Simulation summary

With r²SCAN+SOC, we obtain for MgYAuGa in F-43m, No. 216 (-1% strain applied along the [110] axis) (remark: doubtful) a DOS within ~0.2 eV of EF of 0.316 states/eV per atom and an average Fermi velocity of 8.655 10⁵ m/s.

Calculations on TaZrC2 in R3m with DFT-HSE06 yield a DOS within ~0.2 eV of EF of 0.386 states/eV per atom and an average Fermi velocity of 4.559 10⁵ m/s.